Relaxed structures from a DFT study of the reaction IrCl3* → IrCl2* + Cl* on Ir(111) precovered with 7.8 CO per nm²

They can include metastable forms and reference structures, such as a clean host or a free molecule. Learned potentials proposed many of the starting structures, and made any amorphous part.

A slab (C8Ir96O8), relaxed in rev-vdW-DF2 with the first 64 atoms held:
112
Lattice="10.9144 0 0 -5.4572 9.4522 0 0 0 27.5" pbc="T T F"
Ir 1.364 0.788 6
Ir 4.093 0.788 6
Ir 6.822 0.788 6
Ir 9.55 0.788 6
Ir 0 3.151 6
Ir 2.729 3.151 6
Ir 5.457 3.151 6
Ir 8.186 3.151 6
Ir -1.364 5.514 6
Ir 1.364 5.514 6
Ir 4.093 5.514 6
Ir 6.822 5.514 6
Ir -2.729 7.877 6
Ir 0 7.877 6
Ir 2.729 7.877 6
Ir 5.457 7.877 6
Ir 0 0 8.228
Ir 2.729 0 8.228
Ir 5.457 0 8.228
Ir 8.186 0 8.228
Ir -1.364 2.363 8.228
Ir 1.364 2.363 8.228
Ir 4.093 2.363 8.228
Ir 6.822 2.363 8.228
Ir -2.729 4.726 8.228
Ir 0 4.726 8.228
Ir 2.729 4.726 8.228
Ir 5.457 4.726 8.228
Ir -4.093 7.089 8.228
Ir -1.364 7.089 8.228
Ir 1.364 7.089 8.228
Ir 4.093 7.089 8.228
Ir 0 1.575 10.456
Ir 2.729 1.575 10.456
Ir 5.457 1.575 10.456
Ir 8.186 1.575 10.456
Ir -1.364 3.938 10.456
Ir 1.364 3.938 10.456
Ir 4.093 3.938 10.456
Ir 6.822 3.938 10.456
Ir -2.729 6.301 10.456
Ir 0 6.301 10.456
Ir 2.729 6.301 10.456
Ir 5.457 6.301 10.456
Ir -4.093 8.665 10.456
Ir -1.364 8.665 10.456
Ir 1.364 8.665 10.456
Ir 4.093 8.665 10.456
Ir 1.364 0.788 12.684
Ir 4.093 0.788 12.684
Ir 6.822 0.788 12.684
Ir 9.55 0.788 12.684
Ir 0 3.151 12.684
Ir 2.729 3.151 12.684
Ir 5.457 3.151 12.684
Ir 8.186 3.151 12.684
Ir -1.364 5.514 12.684
Ir 1.364 5.514 12.684
Ir 4.093 5.514 12.684
Ir 6.822 5.514 12.684
Ir -2.729 7.877 12.684
Ir 0 7.877 12.684
Ir 2.729 7.877 12.684
Ir 5.457 7.877 12.684
Ir -1.353 2.379 14.885
Ir 1.366 2.376 14.887
Ir 4.085 2.352 14.874
Ir 6.827 2.36 14.868
Ir -2.701 4.741 14.905
Ir 2.708 4.738 14.907
Ir 5.462 4.739 14.874
Ir -4.072 7.104 14.912
Ir 4.083 7.081 14.887
Ir -5.453 9.45 14.89
Ir -2.731 9.427 14.912
Ir 0 9.421 14.905
Ir 2.721 9.434 14.885
Ir 0.003 4.733 14.959
Ir -1.36 7.087 14.964
Ir 1.36 7.083 14.959
Ir -0.006 1.56 17.029
Ir 2.758 1.582 17.032
Ir 5.472 1.607 17.04
Ir 8.181 1.578 17.024
Ir 4.146 3.908 17.041
Ir 6.802 3.91 17.04
Ir 5.466 6.273 17.032
Ir 4.103 8.677 17.029
Ir 0.014 6.293 17.244
Ir -1.381 3.869 17.296
Ir 1.416 3.875 17.288
Ir -2.766 6.279 17.274
Ir 2.809 6.288 17.288
Ir -4.144 8.694 17.289
Ir -1.363 8.708 17.274
Ir 1.416 8.713 17.296
C -1.513 3.539 19.111
C 1.604 3.574 19.104
C -3.029 6.183 19.102
C 0.054 6.271 19.095
C 3.164 6.276 19.104
C -4.471 8.883 19.101
C -1.412 8.984 19.102
C 1.635 8.993 19.111
O -1.59 3.315 20.242
O 1.726 3.372 20.235
O -3.201 6.127 20.244
O 0.079 6.256 20.25
O 3.399 6.272 20.235
O -4.699 9.014 20.227
O -1.449 9.161 20.244
O 1.791 9.171 20.242
